Relaxed structures from a DFT study of a vacancy of O next to a vacancy of O in ZrSiO4 (I41/amd)

They can include metastable forms, forms that only their symmetry keeps from distorting, and reference structures, such as a clean host or a free molecule. Many lattices were held, and may come from another functional. Learned potentials proposed many of the starting structures, and made any amorphous part.

A supercell with the defect (118 O, 30 Si and 30 Zr atoms, charge +1, net moment 1 μB), relaxed in HSE06:
178
Lattice="-9.9342 3.3114 -8.982 3.3114 9.9342 8.982 9.9342 -3.3114 -8.982" pbc="T T T"
O -0.006 0.434 -16.79
Si -0.003 1.657 -15.719
O -1.226 1.657 -14.641
O 1.212 1.66 -14.638
Zr -3.311 1.774 -14.217
O 3.31 -0.435 -13.802
O -0.008 3.75 -13.14
Zr 0.012 1.658 -12.725
O -4.514 1.62 -12.337
O -2.107 1.62 -12.337
O 2.095 1.657 -12.303
O 2.094 4.963 -11.638
Zr 6.619 -1.661 -11.217
Si -3.31 1.64 -11.235
Si 3.312 1.656 -11.223
Zr 0.005 4.973 -11.217
O -0.005 0.441 -10.816
O -6.611 2.871 -10.816
O -0.01 2.877 -10.804
O -3.307 2.868 -10.17
O 3.316 0.439 -10.144
O 3.307 2.873 -10.144
O 3.311 7.062 -10.144
Si -0.003 1.653 -9.733
Si 6.626 1.658 -9.733
Zr -3.31 4.968 -9.725
Zr 3.314 4.967 -9.725
O 5.408 -1.683 -9.282
O 7.837 -1.682 -9.281
O -5.405 4.969 -9.314
O -1.214 4.994 -9.281
O 1.215 4.994 -9.282
O 5.408 4.976 -9.315
O -1.218 1.646 -8.653
O 1.213 1.647 -8.653
O 5.41 1.664 -8.653
O 1.213 8.279 -8.653
Si 6.622 -1.668 -8.202
Zr -3.314 1.652 -8.234
Zr 3.312 1.656 -8.233
Si -6.623 4.967 -8.235
Si 0.001 4.979 -8.202
Zr 3.323 8.279 -8.24
O 3.312 -0.442 -7.812
O -3.309 3.752 -7.82
O 3.311 3.753 -7.813
O -3.306 6.189 -7.808
O 3.307 6.192 -7.807
O -6.625 3.752 -7.155
O 6.629 3.766 -7.163
O -6.62 6.183 -7.155
O 6.628 6.195 -7.16
O 6.622 -0.425 -7.147
O 0.001 3.736 -7.148
O 0.001 6.171 -7.059
Zr -0.002 1.617 -6.753
Zr 6.625 1.694 -6.753
Zr 0 8.278 -6.784
Si -3.308 4.966 -6.737
Si 3.31 4.97 -6.734
O -4.527 1.66 -6.319
O -2.092 1.655 -6.318
O 2.091 1.651 -6.319
O 4.532 1.66 -6.319
O 8.715 1.657 -6.318
O -4.507 8.277 -6.329
O -2.048 8.278 -6.276
O 2.049 8.279 -6.277
O 4.508 8.28 -6.329
O -4.523 4.962 -5.656
O -2.085 4.966 -5.659
O 2.087 4.97 -5.657
O 4.526 4.97 -5.656
O 8.718 4.971 -5.663
Si -3.31 1.656 -5.238
Si 3.312 1.656 -5.242
Si 9.933 1.655 -5.238
Zr 0 4.848 -5.235
Zr -6.623 4.967 -5.241
Zr 6.628 4.986 -5.242
Si -3.303 8.277 -5.237
Si 3.303 8.28 -5.237
O -0.005 0.418 -4.824
O 6.627 0.471 -4.815
O -0.004 2.84 -4.815
O 6.628 2.893 -4.824
O -6.621 7.058 -4.82
O 6.622 7.071 -4.821
O 3.321 0.438 -4.164
O -3.303 2.873 -4.158
O 3.302 2.873 -4.164
O 9.936 2.871 -4.159
O -3.314 7.057 -4.165
O 3.314 7.061 -4.164
O -3.314 9.496 -4.163
O 3.314 9.5 -4.165
Zr 9.934 4.967 -3.751
Si 0 8.275 -3.836
Si -0.005 1.617 -3.732
Si 6.628 1.694 -3.732
Zr -3.324 4.965 -3.743
Zr 3.324 4.968 -3.743
Si -6.624 8.272 -3.738
Si 6.624 8.285 -3.738
O -1.204 5.002 -3.354
O 1.202 5.002 -3.355
O -5.406 4.966 -3.321
O 5.409 4.971 -3.323
O 7.841 4.973 -3.325
O -1.22 1.642 -2.655
O 1.216 1.639 -2.665
O 5.407 1.672 -2.665
O 7.843 1.669 -2.655
O -5.406 8.276 -2.662
O -1.211 8.277 -2.715
O 1.211 8.279 -2.715
O 5.406 8.281 -2.662
O 7.841 8.283 -2.656
Si -0.001 4.982 -2.253
Zr -3.309 8.279 -2.256
Zr 3.309 8.278 -2.256
Zr 3.312 1.656 -2.248
Si 6.626 4.97 -2.245
O -3.301 3.746 -1.822
O 9.934 3.75 -1.83
O 3.3 3.752 -1.834
O -3.306 6.181 -1.834
O 3.306 6.182 -1.832
O 9.935 6.184 -1.83
O -3.305 10.375 -1.832
O -0.004 3.755 -1.188
O 6.623 3.752 -1.165
O 0.001 6.192 -1.174
O 6.623 6.183 -1.162
O -0.001 10.365 -1.174
Si 3.307 4.966 -0.752
Si 9.934 4.967 -0.76
Zr 0 8.279 -0.767
Si -3.306 11.591 -0.752
Zr -0.001 1.655 -0.743
Zr 6.62 8.278 -0.743
O 2.094 1.654 -0.331
O -2.09 8.285 -0.346
O 2.09 8.272 -0.346
O 4.526 8.27 -0.333
O -2.093 4.976 0.329
O 2.092 4.963 0.329
O 4.526 4.963 0.325
O 8.722 4.967 0.329
O -4.526 11.594 0.325
O -2.092 11.594 0.329
Zr 0.003 4.971 0.748
Zr 6.611 4.967 0.742
Si -3.305 8.294 0.738
Si 3.305 8.263 0.738
O -0.002 2.871 1.162
O -0.002 7.062 1.16
O 6.627 7.054 1.175
O 0.002 9.496 1.16
O 3.307 7.05 1.821
O 3.305 9.479 1.819
O 9.934 7.074 1.923
Zr 3.311 4.959 2.248
Si 0 8.278 2.238
Si 6.624 8.276 2.248
Zr -3.311 11.597 2.248
O 1.216 4.963 2.664
O 1.216 8.275 3.319
O 5.408 8.276 3.326
O 7.848 8.276 3.325
Zr 3.307 8.259 3.74
O 3.313 6.175 4.161
O -0.001 10.375 4.823
Zr 6.61 8.278 5.239
O 2.093 8.272 5.658
O 4.526 8.274 5.659
Si 3.309 8.276 6.737
O 3.311 9.493 7.817
